monoclinic hafnia (P2_1/c), O-site C adjacent to Hf-site La, charge +2, spin 1/2, on the O site with 3 Hf at a mean 2.08 Å, about C1 symmetry, nucleus: O with 4 Hf at 2.10 to 2.23 Å, 2.65 Å from the atom with the most spin / hybrid DFT (HSE06) / principal ¹⁷O hyperfine value (smallest in size): -7.90 MHz / principal ¹⁷O hyperfine value (middle in size): -7.93 MHz / principal ¹⁷O hyperfine value (largest in size): -16.7 MHz / core-polarization part of the isotropic ¹⁷O hyperfine coupling: 1.97 MHz
low quartz (silicon dioxide), Si-site B adjacent to O-site S, charge 0, spin 1/2, about C1 symmetry, nucleus: O with 1 B at 1.37 Å and 1 Si at 1.60 Å, 2.96 Å from the atom with the most spin / hybrid DFT (HSE06) / principal ¹⁷O hyperfine value (smallest in size): -0.18 MHz / principal ¹⁷O hyperfine value (middle in size): -0.18 MHz / principal ¹⁷O hyperfine value (largest in size): -11.6 MHz / core-polarization part of the isotropic ¹⁷O hyperfine coupling: 2.92 MHz
tetragonal hafnium orthosilicate (HfSiO4) (I4_1/amd), Hf-site Cu, charge -2, spin 1/2, about C2v symmetry, nucleus: O with 1 Si at 1.63 Å and 2 Hf at 2.11 to 2.30 Å, 4.49 Å from the atom with the most spin, mean of 2 alike / hybrid DFT (HSE06) / principal ¹⁷O hyperfine value (smallest in size): -1.38 MHz / principal ¹⁷O hyperfine value (middle in size): -1.42 MHz / principal ¹⁷O hyperfine value (largest in size): -3.56 MHz / core-polarization part of the isotropic ¹⁷O hyperfine coupling: 0.46 MHz
monoclinic gallium(III) oxide, Ga-site Fe adjacent to O-site S, charge +2, spin 5/2, on the O site with 3 Ga at a mean 1.91 Å and the Ga site with 6 O at a mean 2.00 Å, about C1 symmetry, nucleus: O with 3 Ga at 1.88 to 2.13 Å and 1 Fe at 2.02 Å, 2.02 Å from the atom with the most spin / hybrid DFT (HSE06) / principal ¹⁷O hyperfine value (smallest in size): -7.69 MHz / principal ¹⁷O hyperfine value (middle in size): -7.96 MHz / principal ¹⁷O hyperfine value (largest in size): -17.0 MHz / core-polarization part of the isotropic ¹⁷O hyperfine coupling: 2.60 MHz
ordered Hf0.5Zr0.5O2 (Pc), O-site C adjacent to Zr-site Y, polar orthorhombic phase, Hf and Zr in alternate (001) planes, charge 0, spin 1/2, on the O site with 2 Hf and 1 Zr at a mean 2.11 Å, about C1 symmetry, nucleus: O with 1 Zr at 2.00 Å, 1 Hf at 2.05 Å and 1 Y at 2.28 Å, 2.81 Å from the atom with the most spin / hybrid DFT (HSE06) (remark: this charge is never the stable one) / principal ¹⁷O hyperfine value (smallest in size): -3.89 MHz / principal ¹⁷O hyperfine value (middle in size): -4.28 MHz / principal ¹⁷O hyperfine value (largest in size): -11.7 MHz / core-polarization part of the isotropic ¹⁷O hyperfine coupling: 1.55 MHz
c-indium(III) oxide, O-site N adjacent to In-site Zn, charge -1, spin 1/2, on the In site with 6 O at a mean 2.19 Å, about C1 symmetry, nucleus: O with 3 In at 2.13 to 2.22 Å and 1 Zn at 2.20 Å, 2.92 Å from the atom with the most spin / hybrid DFT (HSE06) / principal ¹⁷O hyperfine value (smallest in size): -3.15 MHz / principal ¹⁷O hyperfine value (middle in size): -3.76 MHz / principal ¹⁷O hyperfine value (largest in size): -16.0 MHz / core-polarization part of the isotropic ¹⁷O hyperfine coupling: 3.02 MHz
magnesia (MgO), O-site N adjacent to Mg-site Na, charge +1, spin 1/2, about Cs symmetry, nucleus: O with 6 Mg at 2.09 to 2.15 Å, 2.71 Å from the atom with the most spin, mean of 2 alike / hybrid DFT (HSE06) (remark: this charge is never the stable one) / principal ¹⁷O hyperfine value (smallest in size): 0.33 MHz / principal ¹⁷O hyperfine value (middle in size): 0.44 MHz / principal ¹⁷O hyperfine value (largest in size): -13.2 MHz / core-polarization part of the isotropic ¹⁷O hyperfine coupling: 3.53 MHz
zircon (ZrSiO4), O-site F adjacent to O-site F, charge +1, spin 1/2, about C2 symmetry, nucleus: O with 1 Si at 1.63 Å and 2 Zr at 2.14 to 2.25 Å, 4.28 Å from the atom with the most spin, mean of 2 alike / hybrid DFT (HSE06) (remark: this charge is never the stable one) / principal ¹⁷O hyperfine value (smallest in size): -0.88 MHz / principal ¹⁷O hyperfine value (middle in size): -0.92 MHz / principal ¹⁷O hyperfine value (largest in size): -1.34 MHz / core-polarization part of the isotropic ¹⁷O hyperfine coupling: -0.01 MHz